Computed values

crystal & case & theory & remark & phonon frequency at 50% thermal conductivity accumulation [THz] & cutoff phonon mean free path for 50% accumulation of κ_lat [nm] \\
\hline
4H-SiC & As_Si, 4H phase, silicon k position, q = +1, 1×10²⁶ defects/m³, 300 K, relaxation-time approx., no scattering by free electrons or holes & PBEsol (partly with r2SCAN force constants) + T-matrix and Boltzmann transport & the same calculation in r2SCAN missed its lab check on dopants that give free carriers; the defect's scattering is probably a little low & 3.2 & 900 \\